Computed values

With optPBE-vdW, we obtain for a cobalt atom occupying a nickel lattice site in Mo3Ni (Pm-3n, #223) (1 in 8) a N(E) within ~0.4 eV of EF of 1.124 states/eV per atom.
With r²SCAN-L, we obtain for NbPtSi (Pnma, #62) a N(E) within ~0.4 eV of EF of 0.563 states/eV per atom.
Calculations on a sodium atom occupying a tantalum lattice site (site 2 of 2) in 4Hb-tantalum diselenide (25% Na) with r²SCAN+D3(BJ) yield a N(E) within ~0.4 eV of EF of 0.562 states/eV per atom.
With TM, we obtain for neutral antisite silver on the palladium sublattice (next to 4 Ag, 2 Bi and 6 Pd) in Pd5Ag2Bi (C2/m, #12) (32-atom cell) a N(E) within ~0.4 eV of EF of 0.446 states/eV per atom.
Calculations on Cl substituting for S in CoAsS (Pmn21) (1 in 8) with HISS yield a N(E) within ~0.4 eV of EF of 0.311 states/eV per atom.
With HSE06, we obtain for a neutral oxygen monovacancy (next to 1 Ti and 2 V) in TiVO4 (Pnc2, #30) (24-atom cell) a N(E) within ~0.4 eV of EF of 0.010 states/eV per atom, a cell spin magnetic moment of 6 Bohr magnetons and a largest local spin magnetic moment μ_spin of 1.521 Bohr magnetons.
Calculations on Ca3Ta3WN7Cl (Cm, #8) (close pair) with HSE06 yield a N(E) within ~0.4 eV of EF of 0.287 states/eV per atom.
Calculations on Cr substituting for V in WVS4 (P-3m1) (1 in 6) with r²SCAN+rVV10 yield a N(E) within ~0.4 eV of EF of 0.178 states/eV per atom, a spin polarisation in the vicinity of the Fermi level of -61.16 %, a cell spin magnetic moment of 4.858 Bohr magnetons and a largest local spin magnetic moment μ_spin of 2.031 Bohr magnetons.